Computed values

| compound | symmetry | system | method | remark | ⁶⁹Ga principal hyperfine coupling constant (smallest in magnitude) [MHz] | middle principal value of A(⁶⁹Ga) by magnitude [MHz] | ⁶⁹Ga principal hyperfine coupling constant (largest in magnitude) [MHz] |
|---|---|---|---|---|---|---|---|
| zinc-blende gallium monoarsenide | - | nitrogen interstitial (Nᵢ), charge 0, spin 1/2, about C2v symmetry, nucleus: Ga with 1 N at 1.92 Å and 3 As at 2.42 to 2.56 Å, 3.01 Å from the atom with the most spin, mean of 2 alike | hybrid DFT (HSE06) | the isotropic part lacks core polarization | 134 | 134 | 151 |
| hexagonal gallium mononitride | - | titanium incorporated on the gallium sublattice (Ti_{Ga}), charge 0, spin 1/2, about Cs symmetry, nucleus: Ga with 4 N at 1.94 to 1.95 Å, 3.2 Å from the atom with the most spin, mean of 2 alike | hybrid DFT (HSE06) | the isotropic part lacks core polarization | 49.7 | 50.1 | 56.0 |
| β-gallium sesquioxide | C2/m, #12 | iron incorporated on the gallium sublattice (Fe_{Ga}), charge 0, spin 5/2, on the Ga site with 6 O at a mean 2.00 Å, about Cs symmetry, nucleus: Ga with 4 O at 1.83 to 1.86 Å, 3.34 Å from the atom with the most spin, mean of 2 alike | hybrid DFT (HSE06) | the isotropic part lacks core polarization | 2.99 | 3.48 | 5.41 |
| α-quartz SiO2 | P3221 | C on O's site next to Ga on Si's site, charge 0, spin 1/2, about C1 symmetry, nucleus: Ga with 2 O at 1.75 to 1.77 Å and 1 C at 1.89 Å, part of the defect, 1.89 Å from the atom with the most spin | hybrid DFT (HSE06) | the isotropic part lacks core polarization | -235 | -247 | -258 |
| InGaZnO4 | P2/m | Fe on Ga's site, Ga and Zn ordered in rows, charge 0, spin 5/2, about Cs symmetry, nucleus: Ga with 5 O at 1.87 to 2.17 Å, 3.31 Å from the atom with the most spin, mean of 2 alike | hybrid DFT (HSE06) | the isotropic part lacks core polarization | 5.72 | 6.36 | 8.35 |
| zinc-blende gallium monophosphide | - | phosphorus self-interstitial (Pᵢ), charge 0, spin 1/2, about Cs symmetry, nucleus: Ga with 4 P at 2.24 to 2.40 Å, 2.24 Å from the atom with the most spin | hybrid DFT (HSE06) | the isotropic part lacks core polarization | -49.0 | -49.3 | -58.7 |
| elemental silicon-I | - | defect pair of a substitutional gallium impurity and a substitutional zinc impurity (Ga_{Si}–Zn_{Si}), charge 0, spin 1/2, about Cs symmetry, nucleus: Ga with 3 Si at 2.36 to 2.38 Å, part of the defect, 4.12 Å from the atom with the most spin | hybrid DFT (HSE06) | probably depends on the cell's size; the isotropic part lacks core polarization | -3.98 | -20.6 | -26.8 |